First-principles data

1. Cd4O2TeSe (I-4): DFT (r2SCAN) ΔH_mix relative to Cd2OSe (I-42d) and Cd2OTe (I-42d) 6.093 meV/atom